Calculations on B1 Ni1 Ta4 (001) in P4/nbm, No. 125 (NSP calculation) with r2SCAN yield a surface formation energy of 2.86 J/m2. With r2SCAN, we obtain for the (001) surface of Y2Si3O3N4 in P21 a surface formation energy of 1.90 J/m2. Calculations on Hg1 La3 N1 (100) in Pm-3m, No. 221 with r2SCAN yield a surface formation energy of 0.76 J/m2. With r2SCAN, we obtain for C2 Mo1 Y1 (102) in Pnma, No. 62 a surface formation energy of 1.80 J/m2. With r2SCAN+rVV10, we obtain for Cu2 Ge1 S3 Te1 Zn1 (021) in Cm, No. 8 (remark: may be polar) a surface formation energy of 0.60 J/m2. Calculations on Hg2 Te3 Zn1 (22-1) in Cc, No. 9 with r2SCAN yield a surface formation energy of 0.25 J/m2. Calculations on Al1 Ga2 Ti2 (100) in P4/m, No. 83 with r2SCAN yield a surface formation energy of 1.74 J/m2. With r2SCAN+rVV10, we obtain for Ba4 Bi1 S2 (130) in Cmcm, No. 63 a surface formation energy of 0.46 J/m2. Calculations on Ge3 Ni5 (20-1) in C2/c, No. 15 (NSP calculation) with r2SCAN yield a surface formation energy of 1.53 J/m2. With r2SCAN+rVV10, we obtain for the (101) surface of C4S6 in P21/c a surface formation energy of 0.19 J/m2. With r2SCAN, we obtain for B4 Mo2 Ti3 W1 (031) in Amm2, No. 38 a surface formation energy of 3.26 J/m2. With r2SCAN+rVV10, we obtain for As2 In1 Te1 (310) in P4/mmm, No. 123 (remark: perhaps lowered by a distortion) a surface formation energy of 0.18 J/m2. With r2SCAN, we obtain for the (110) surface of columbite-type MgV2O6 in Pbcn a surface formation energy of 0.81 J/m2. With r2SCAN, we obtain for Ca2 La1 O6 Ta1 (010) in Pc, No. 7 a surface formation energy of 1.10 J/m2. With r2SCAN+rVV10, we obtain for Bi1 S6 Sc3 (10-1) in P21/m, No. 11 a surface formation energy of 0.64 J/m2. With RPBE, we obtain for Au3 Pd1 (112) in I4/mmm, No. 139 a surface formation energy of 0.68 J/m2. With r2SCAN, we obtain for Ba2 O3 Pb1 (11-1) in P21/c, No. 14 a surface formation energy of 0.42 J/m2. Calculations on C1 Ca1 F1 K1 O3 (10-10) in P-6m2, No. 187 with r2SCAN yield a surface formation energy of 0.46 J/m2. Calculations on ordered W0.5Mo0.5 (211) in Fd-3m, No. 227 with r2SCAN yield a surface formation energy of 3.42 J/m2. With r2SCAN, we obtain for Ag2 Ba1 Rb1 Te4 (103) in I4mm, No. 107 (remark: perhaps lowered by a distortion) a surface formation energy of 0.34 J/m2. Calculations on antiperovskite Co3ZnN (310) with r2SCAN yield a surface formation energy of 1.91 J/m2. Calculations on Be1 Ta1 (001) in Cmcm, No. 63 with r2SCAN yield a surface formation energy of 3.06 J/m2. Calculations on Li1 Ni2 Sn1 (311) in Fm-3m, No. 225 (NSP calculation) with r2SCAN yield a surface formation energy of 1.43 J/m2. With r2SCAN+rVV10, we obtain for the (010) surface of Nb4PTe4 in Pbam a surface formation energy of 0.16 J/m2. Calculations on Be15 Hf6 Ni8 (331) in Fm-3m, No. 225 (NSP calculation) with PBEsol yield a surface formation energy of 2.68 J/m2. Calculations on the (010) surface of In3AsS2 in Immm with r2SCAN yield a surface formation energy of 0.32 J/m2. With r2SCAN, we obtain for Fe9 Hf2 Zr1 (0001) in R-3m, No. 166 a surface formation energy of 2.34 J/m2. Calculations on B12 Hf1 (311) in Fm-3m, No. 225 with r2SCAN+rVV10 yield a surface formation energy of 3.13 J/m2. With r2SCAN, we obtain for the (101) surface of Ag2InBSe4 in I-4 a surface formation energy of 0.26 J/m2. Calculations on Be1 Co1 Ta4 (310) in P4/mcc, No. 124 (NSP calculation) with r2SCAN yield a surface formation energy of 2.94 J/m2. Calculations on F8 Hf1 O40 Ti7 Tl8 W8 (100) in Cm, No. 8 with r2SCAN (remark: perhaps lowered by a distortion) yield a surface formation energy of 0.77 J/m2. With r2SCAN, we obtain for Ho1 In1 Tl1 (151) in Cmmm, No. 65 (remark: perhaps lowered by a distortion) a surface formation energy of 0.88 J/m2.